We ran r2SCAN on AgPd4Sr2Ge3 in P-4m2 and found that its modulus of rigidity (G) is 21.9 GPa, its Young's modulus (Y) is 60.9 GPa, its Poisson ratio is 0.39, its volumetric mass density is 7.64 g cm⁻³, its bulk modulus B is 91.6 GPa and its elastic anisotropy index Aᵁ is 1.1.
When A15 GaV3 is calculated with r2SCAN, the modulus of rigidity (G) is 67.3 GPa, the Young's modulus (Y) is 173 GPa, the Poisson ratio is 0.29, the volumetric mass density is 6.62 g cm⁻³, the bulk modulus B is 136 GPa and the elastic anisotropy index Aᵁ is 0.01. When it is measured, the density is 6.64 g/cm³ (x-ray lattice parameters).
When Rh2Zr2Y in I4/mmm is calculated with r2SCAN, the modulus of rigidity (G) is 28.2 GPa, the Young's modulus (Y) is 78.6 GPa, the Poisson ratio is 0.39, the volumetric mass density is 7.25 g cm⁻³, the bulk modulus B is 120 GPa and the elastic anisotropy index Aᵁ is 0.47.
When SrSnSe2F in P4/nmm is calculated with r2SCAN, the modulus of rigidity (G) is 20.5 GPa, the Young's modulus (Y) is 52.5 GPa, the Poisson ratio is 0.28, the volumetric mass density is 5.26 g cm⁻³, the bulk modulus B is 34.3 GPa and the elastic anisotropy index Aᵁ is 1.7.
We ran r2SCAN on Pt2RhNi3 in P4/mmm and found that its modulus of rigidity (G) is 103 GPa, its Young's modulus (Y) is 270 GPa, its Poisson ratio is 0.31, its volumetric mass density is 14.3 g cm⁻³, its bulk modulus B is 234 GPa and its elastic anisotropy index Aᵁ is 0.52.
We ran r2SCAN on Zn4Rh2Ni in I4/mmm and found that its modulus of rigidity (G) is 72.3 GPa, its Young's modulus (Y) is 188 GPa, its Poisson ratio is 0.30, its volumetric mass density is 8.83 g cm⁻³, its bulk modulus B is 155 GPa and its elastic anisotropy index Aᵁ is 0.81.
When Ti4Pd3CaO12 in Im-3 is calculated with r2SCAN, the modulus of rigidity (G) is 107 GPa, the Young's modulus (Y) is 279 GPa, the Poisson ratio is 0.30, the volumetric mass density is 5.86 g cm⁻³, the bulk modulus B is 232 GPa and the elastic anisotropy index Aᵁ is 0.13.
When Co5CuS8 in F-43m is calculated with r2SCAN, the modulus of rigidity (G) is 56.4 GPa, the Young's modulus (Y) is 146 GPa, the Poisson ratio is 0.29, the volumetric mass density is 4.87 g cm⁻³, the bulk modulus B is 116 GPa and the elastic anisotropy index Aᵁ is 0.01.
We ran r2SCAN on Sc5Au2Sb in I4/mcm and found that its modulus of rigidity (G) is 33.8 GPa, its Young's modulus (Y) is 89.0 GPa, its Poisson ratio is 0.32, its volumetric mass density is 7.03 g cm⁻³, its bulk modulus B is 80.6 GPa and its elastic anisotropy index Aᵁ is 0.65.
When La2Cu2Al in Immm is calculated with r2SCAN, the modulus of rigidity (G) is 15.9 GPa, the Young's modulus (Y) is 43.7 GPa, the Poisson ratio is 0.37, the volumetric mass density is 6.38 g cm⁻³, the bulk modulus B is 51.3 GPa and the elastic anisotropy index Aᵁ is 1.2.
When Sn5PSe4 in I4/mmm is calculated with r²SCAN+rVV10, the modulus of rigidity (G) is 25.1 GPa, the Young's modulus (Y) is 65.3 GPa, the Poisson ratio is 0.30, the volumetric mass density is 6.09 g cm⁻³, the bulk modulus B is 53.4 GPa and the elastic anisotropy index Aᵁ is 3.2.
When PtS2 in R-3m is calculated with r²SCAN+rVV10, the modulus of rigidity (G) is 26.4 GPa, the Young's modulus (Y) is 66.9 GPa, the Poisson ratio is 0.27, the volumetric mass density is 7.23 g cm⁻³, the bulk modulus B is 32.8 GPa and the elastic anisotropy index Aᵁ is 6.9. Experimentally, PtS2 (hexagonal, P-3m1) has a density of 7.85 g/cm³ (298 K).
When K2TeSe3 in P21/c is calculated with r²SCAN+rVV10, the modulus of rigidity (G) is 6.1 GPa, the Young's modulus (Y) is 15.9 GPa, the Poisson ratio is 0.30, the volumetric mass density is 3.55 g cm⁻³, the bulk modulus B is 13.2 GPa and the elastic anisotropy index Aᵁ is 4.0.
When Bi2LaRb3S6 in C2/m is calculated with r²SCAN+rVV10, the modulus of rigidity (G) is 24.2 GPa, the Young's modulus (Y) is 61.4 GPa, the Poisson ratio is 0.27, the volumetric mass density is 4.80 g cm⁻³, the bulk modulus B is 43.6 GPa and the elastic anisotropy index Aᵁ is 1.0.
We ran r2SCAN on Sn3Rh4La2As in P-4m2 and found that its modulus of rigidity (G) is 35.1 GPa, its Young's modulus (Y) is 96.0 GPa, its Poisson ratio is 0.37, its volumetric mass density is 8.79 g cm⁻³, its bulk modulus B is 122 GPa and its elastic anisotropy index Aᵁ is 0.13.
We ran r2SCAN on WTaZr in Imma and found that its modulus of rigidity (G) is 59.9 GPa, its Young's modulus (Y) is 163 GPa, its Poisson ratio is 0.36, its volumetric mass density is 13.1 g cm⁻³, its bulk modulus B is 188 GPa and its elastic anisotropy index Aᵁ is 0.15.
We ran r2SCAN on Ti2S3 in P21/m and found that its modulus of rigidity (G) is 48.0 GPa, its Young's modulus (Y) is 118 GPa, its Poisson ratio is 0.23, its volumetric mass density is 3.56 g cm⁻³, its bulk modulus B is 70.2 GPa and its elastic anisotropy index Aᵁ is 0.76. Experimentally, Ti2S3 (hexagonal) has a density of 3.71 g/cm³ (theoretical density).
We ran r²SCAN+U on TaMnO4 in P-1 and found that its modulus of rigidity (G) is 81.2 GPa, its Young's modulus (Y) is 211 GPa, its Poisson ratio is 0.30, its volumetric mass density is 7.51 g cm⁻³, its bulk modulus B is 164 GPa and its elastic anisotropy index Aᵁ is 0.69.
We ran r2SCAN on InCuSeS in Cc and found that its modulus of rigidity (G) is 25.4 GPa, its Young's modulus (Y) is 67.6 GPa, its Poisson ratio is 0.33, its volumetric mass density is 5.26 g cm⁻³, its bulk modulus B is 67.0 GPa and its elastic anisotropy index Aᵁ is 1.0.
When AlGa2Zr in I-4m2 is calculated with r2SCAN, the modulus of rigidity (G) is 84.9 GPa, the Young's modulus (Y) is 203 GPa, the Poisson ratio is 0.19, the volumetric mass density is 6.20 g cm⁻³, the bulk modulus B is 110 GPa and the elastic anisotropy index Aᵁ is 0.62.
We ran r2SCAN on Al5Pt3Zr2 in Cmc21 and found that its modulus of rigidity (G) is 64.8 GPa, its Young's modulus (Y) is 170 GPa, its Poisson ratio is 0.31, its volumetric mass density is 8.86 g cm⁻³, its bulk modulus B is 149 GPa and its elastic anisotropy index Aᵁ is 0.25.
We ran r2SCAN on CsTl3(SeO3)2 in P-3 and found that its modulus of rigidity (G) is 6.5 GPa, its Young's modulus (Y) is 18.1 GPa, its Poisson ratio is 0.39, its volumetric mass density is 6.42 g cm⁻³, its bulk modulus B is 25.9 GPa and its elastic anisotropy index Aᵁ is 1.1.
When Pt2NiTi3 in Cmmm is calculated with r2SCAN, the modulus of rigidity (G) is 81.6 GPa, the Young's modulus (Y) is 215 GPa, the Poisson ratio is 0.32, the volumetric mass density is 11.2 g cm⁻³, the bulk modulus B is 193 GPa and the elastic anisotropy index Aᵁ is 0.79.
We ran r2SCAN on IrB in P63/mmc and found that its modulus of rigidity (G) is 136 GPa, its Young's modulus (Y) is 359 GPa, its Poisson ratio is 0.32, its volumetric mass density is 16.2 g cm⁻³, its bulk modulus B is 328 GPa and its elastic anisotropy index Aᵁ is 0.78.
We ran r2SCAN on Ge7Si9 in P1 and found that its modulus of rigidity (G) is 63.7 GPa, its Young's modulus (Y) is 153 GPa, its Poisson ratio is 0.20, its volumetric mass density is 3.73 g cm⁻³, its bulk modulus B is 86.0 GPa and its elastic anisotropy index Aᵁ is 0.26.
When Al3Ag2Sr in P6/mmm is calculated with r2SCAN, the modulus of rigidity (G) is 51.1 GPa, the Young's modulus (Y) is 125 GPa, the Poisson ratio is 0.22, the volumetric mass density is 5.27 g cm⁻³, the bulk modulus B is 75.2 GPa and the elastic anisotropy index Aᵁ is 0.04.
We ran r2SCAN on La2IrIn8 in P4/mmm and found that its modulus of rigidity (G) is 37.7 GPa, its Young's modulus (Y) is 95.3 GPa, its Poisson ratio is 0.26, its volumetric mass density is 8.31 g cm⁻³, its bulk modulus B is 67.3 GPa and its elastic anisotropy index Aᵁ is 0.02.
When RhMnO4 in I41md is calculated with r²SCAN+U, the modulus of rigidity (G) is 98.4 GPa, the Young's modulus (Y) is 260 GPa, the Poisson ratio is 0.32, the volumetric mass density is 6.23 g cm⁻³, the bulk modulus B is 240 GPa and the elastic anisotropy index Aᵁ is 4.9.
When PtPd3Se4 in P42/m is calculated with r2SCAN, the modulus of rigidity (G) is 28.5 GPa, the Young's modulus (Y) is 78.4 GPa, the Poisson ratio is 0.38, the volumetric mass density is 8.57 g cm⁻³, the bulk modulus B is 105 GPa and the elastic anisotropy index Aᵁ is 0.68.
When Mg3BN3 in P63/m is calculated with r2SCAN, the modulus of rigidity (G) is 95.9 GPa, the Young's modulus (Y) is 235 GPa, the Poisson ratio is 0.22, the volumetric mass density is 2.96 g cm⁻³, the bulk modulus B is 140 GPa and the elastic anisotropy index Aᵁ is 0.37. In experiments on Mg3BN3 (tetragonal, high-pressure phase), the density is 2.8 g/cm³ (calculated from lattice parameters).
When Al3TbCl12 in P3112 is calculated with r²SCAN+rVV10, the modulus of rigidity (G) is 3.0 GPa, the Young's modulus (Y) is 8.1 GPa, the Poisson ratio is 0.34, the volumetric mass density is 2.33 g cm⁻³, the bulk modulus B is 8.4 GPa and the elastic anisotropy index Aᵁ is 0.65.
We ran r²SCAN+U on CrVP4O14 in P1 and found that its modulus of rigidity (G) is 45.5 GPa, its Young's modulus (Y) is 113 GPa, its Poisson ratio is 0.24, its volumetric mass density is 2.97 g cm⁻³, its bulk modulus B is 61.9 GPa and its elastic anisotropy index Aᵁ is 2.2.